Simulation summary

Crystal & Case & Method & Average QTAIM atomic charge of Al [e] & Average QTAIM atomic charge of B [e] & Average QTAIM atomic charge of N [e] \\
\hline
layered hexagonal (held flat) AlN with B on 4.17% of the cation sites & clamped to the wurtzite phase's (0001) plane at +2% biaxial strain, one quasi-random Al46B2N48 cell & r²SCAN+rVV10 & 2.53 & 2.29 & -2.52 \\